Simulation summary

HSE06 hybrid DFT predicts that I-42d MgGeP2(001) on P-4m2 InGaP2(001) [zincblende (100)] (remark: not checked against measurements) has a conduction offset (film less substrate) of 0.00 eV. r2SCAN+rVV10 with HSE06 band edges gives the Bi4Ge3O12(100)/SiO2(001) (I-42d) interface (remark: this method missed its lab check) a conduction offset (film less substrate) of -2.10 eV.